crystal; symmetry; case; method; remark; result
Hf3Ge2; P4/mbm; r2SCAN-relaxed structure; HSE06 hybrid DFT; -; "Sharvin conductance per unit area through the (001) plane 0.496 ×10¹⁵ S/m²; Sharvin conductance per unit area through the (100) plane 0.423 ×10¹⁵ S/m²; Sharvin conductance per unit area through the (110) plane 0.395 ×10¹⁵ S/m²; Sharvin conductance per unit area through the (101) plane 0.499 ×10¹⁵ S/m²; Sharvin conductance per unit area through the (111) plane 0.486 ×10¹⁵ S/m²"
A15 Nb3Ga; Pm-3n; r2SCAN structure; DFT (PBEsol); the lattice has imaginary phonons at 295 K in one or more functionals; "Sharvin conductance per unit area through the (001) plane 0.960 ×10¹⁵ S/m²; Sharvin conductance per unit area through the (110) plane 1.02 ×10¹⁵ S/m²; Sharvin conductance per unit area through the (111) plane 1.05 ×10¹⁵ S/m²"
TaPd2; Immm; -; DFT (PBEsol); not checked against measurements; "Sharvin conductance per unit area through the (001) plane 0.510 ×10¹⁵ S/m²; Sharvin conductance per unit area through the (100) plane 0.981 ×10¹⁵ S/m²; Sharvin conductance per unit area through the (010) plane 0.919 ×10¹⁵ S/m²; Sharvin conductance per unit area through the (110) plane 0.958 ×10¹⁵ S/m²; Sharvin conductance per unit area through the (101) plane 0.960 ×10¹⁵ S/m²; Sharvin conductance per unit area through the (011) plane 0.860 ×10¹⁵ S/m²"
LaPd2Sb2; P4/nmm; r2SCAN structure; r2SCAN meta-GGA; -; "Sharvin conductance per unit area through the (001) plane 0.251 ×10¹⁵ S/m²; Sharvin conductance per unit area through the (100) plane 0.390 ×10¹⁵ S/m²; Sharvin conductance per unit area through the (110) plane 0.376 ×10¹⁵ S/m²; Sharvin conductance per unit area through the (101) plane 0.380 ×10¹⁵ S/m²; Sharvin conductance per unit area through the (111) plane 0.369 ×10¹⁵ S/m²"
YRhGe; Pnma; r²SCAN geometry, b < a < c setting; r2SCAN meta-GGA; -; "Sharvin conductance per unit area through the (001) plane 0.274 ×10¹⁵ S/m²; Sharvin conductance per unit area through the (100) plane 0.278 ×10¹⁵ S/m²; Sharvin conductance per unit area through the (010) plane 0.384 ×10¹⁵ S/m²; Sharvin conductance per unit area through the (110) plane 0.362 ×10¹⁵ S/m²; Sharvin conductance per unit area through the (101) plane 0.294 ×10¹⁵ S/m²; Sharvin conductance per unit area through the (011) plane 0.383 ×10¹⁵ S/m²"
Ca2Rh5B4; Fmmm; crystal structure from r²SCAN, cell edges a, b, c in order of increasing length; DFT (PBEsol); -; Sharvin conductance per unit area through the (111) plane 0.419 ×10¹⁵ S/m²
V2GaC; P63/mmc; -; RPBE; not checked against measurements; "Sharvin conductance per unit area through the (0001) plane 0.448 ×10¹⁵ S/m²; Sharvin conductance per unit area through the (10-10) plane 0.664 ×10¹⁵ S/m²; Sharvin conductance per unit area through the (11-20) plane 0.667 ×10¹⁵ S/m²; Sharvin conductance per unit area through the (10-11) plane 0.663 ×10¹⁵ S/m²; average Sharvin conductance per unit area over all plane orientations 0.615 ×10¹⁵ S/m²"
TiCuGe; Pnma; r²SCAN geometry, b < a < c setting; LAK; -; "Sharvin conductance per unit area through the (001) plane 0.322 ×10¹⁵ S/m²; Sharvin conductance per unit area through the (100) plane 0.470 ×10¹⁵ S/m²; Sharvin conductance per unit area through the (010) plane 0.343 ×10¹⁵ S/m²; Sharvin conductance per unit area through the (110) plane 0.369 ×10¹⁵ S/m²; Sharvin conductance per unit area through the (101) plane 0.437 ×10¹⁵ S/m²; Sharvin conductance per unit area through the (011) plane 0.339 ×10¹⁵ S/m²"
Ni2In3; P-3m1; -; r2SCAN meta-GGA; not checked against measurements; "Sharvin conductance per unit area through the (0001) plane 0.429 ×10¹⁵ S/m²; Sharvin conductance per unit area through the (10-10) plane 0.551 ×10¹⁵ S/m²; Sharvin conductance per unit area through the (11-20) plane 0.539 ×10¹⁵ S/m²; Sharvin conductance per unit area through the (10-11) plane 0.524 ×10¹⁵ S/m²; average Sharvin conductance per unit area over all plane orientations 0.514 ×10¹⁵ S/m²"
Y3In5; Cmcm; r²SCAN geometry, b < a < c setting; DFT (PBEsol); -; "Sharvin conductance per unit area through the (001) plane 0.341 ×10¹⁵ S/m²; Sharvin conductance per unit area through the (100) plane 0.350 ×10¹⁵ S/m²; Sharvin conductance per unit area through the (010) plane 0.265 ×10¹⁵ S/m²; Sharvin conductance per unit area through the (110) plane 0.305 ×10¹⁵ S/m²; Sharvin conductance per unit area through the (101) plane 0.336 ×10¹⁵ S/m²; Sharvin conductance per unit area through the (011) plane 0.306 ×10¹⁵ S/m²"
Sc2Pt; Pnma; r2SCAN structure, axes b < a < c; r2SCAN meta-GGA; -; "Sharvin conductance per unit area through the (001) plane 0.371 ×10¹⁵ S/m²; Sharvin conductance per unit area through the (100) plane 0.251 ×10¹⁵ S/m²; Sharvin conductance per unit area through the (010) plane 0.418 ×10¹⁵ S/m²; Sharvin conductance per unit area through the (110) plane 0.377 ×10¹⁵ S/m²; Sharvin conductance per unit area through the (101) plane 0.311 ×10¹⁵ S/m²; Sharvin conductance per unit area through the (011) plane 0.402 ×10¹⁵ S/m²"
Ag2ScAl; Fm-3m; -; HSE06 hybrid DFT; not checked against measurements; "Sharvin conductance per unit area through the (001) plane 0.483 ×10¹⁵ S/m²; Sharvin conductance per unit area through the (110) plane 0.499 ×10¹⁵ S/m²; Sharvin conductance per unit area through the (111) plane 0.532 ×10¹⁵ S/m²; average Sharvin conductance per unit area over all plane orientations 0.508 ×10¹⁵ S/m²"
tetragonal yttrium dicarbide; I4/mmm; -; TASK; not checked against measurements; "Sharvin conductance per unit area through the (001) plane 0.824 ×10¹⁵ S/m²; Sharvin conductance per unit area through the (100) plane 0.619 ×10¹⁵ S/m²; Sharvin conductance per unit area through the (110) plane 0.565 ×10¹⁵ S/m²; Sharvin conductance per unit area through the (101) plane 0.680 ×10¹⁵ S/m²; Sharvin conductance per unit area through the (111) plane 0.614 ×10¹⁵ S/m²; average Sharvin conductance per unit area over all plane orientations 0.679 ×10¹⁵ S/m²"
CaAg; Cmcm; -; LAK; not checked against measurements; "Sharvin conductance per unit area through the (001) plane 0.646 ×10¹⁵ S/m²; Sharvin conductance per unit area through the (100) plane 0.457 ×10¹⁵ S/m²; Sharvin conductance per unit area through the (010) plane 0.510 ×10¹⁵ S/m²; Sharvin conductance per unit area through the (110) plane 0.480 ×10¹⁵ S/m²; Sharvin conductance per unit area through the (101) plane 0.599 ×10¹⁵ S/m²; Sharvin conductance per unit area through the (011) plane 0.640 ×10¹⁵ S/m²"
Sc3Cu4Ge4; Immm; crystal structure from r²SCAN, cell edges a, b, c in order of increasing length; r2SCAN + spin-orbit coupling; -; Sharvin conductance per unit area through the (111) plane 0.290 ×10¹⁵ S/m²
CaRhIn4; Pmma; crystal structure from r²SCAN, cell edges b, c, a in order of increasing length; LAK; -; "Sharvin conductance per unit area through the (001) plane 0.215 ×10¹⁵ S/m²; Sharvin conductance per unit area through the (100) plane 0.207 ×10¹⁵ S/m²; Sharvin conductance per unit area through the (010) plane 0.319 ×10¹⁵ S/m²; Sharvin conductance per unit area through the (110) plane 0.300 ×10¹⁵ S/m²; Sharvin conductance per unit area through the (101) plane 0.223 ×10¹⁵ S/m²; Sharvin conductance per unit area through the (011) plane 0.308 ×10¹⁵ S/m²"